r²SCAN+rVV10 run on bare CoSi₂(111) slab whose topmost trilayer is Si–Co–Si, surface Si atom (bonded to 3 Co and Si, and to O of the adsorbate; level with the adsorbate-free surface's top heavy atom) beside intact adsorbed CO2, surface coverage 0.91 nm⁻² finished: minimum Si–Co bond length = 2.23 Å, largest bonded Si–Co distance = 2.34 Å, d_Si-Si = 2.59 Å, interatomic distance of the Si-O bond (substrate to adsorbate) = 1.80 Å